amorphous InGaZnO4 of low density (5.24 g/cm³), O vacancy with one H 3.9 Å away (charge 0; as H on metal; the missing O was bonded to 1 In, 2 Ga and 1 Zn; the metals nearest to the vacant site are In at 2.0 Å, Zn at 2.3 Å, Zn at 2.4 Å, In at 2.6 Å and Zn at 3.5 Å) by DFT (r2SCAN) (remark: not checked against measurements; a learned potential made the glass; it may ionize in a larger cell; this form is never the stable one in HSE06) -> standard deviation of the whole ESR pattern from In, Ga and H hyperfine splittings 337.0 mT, standard deviation of the whole ESR pattern from In, Ga and H hyperfine splittings (without the nucleus that adds most) 64.8 mT, participation ratio of the spin (as a share of a cell of about 170 atoms) 0.063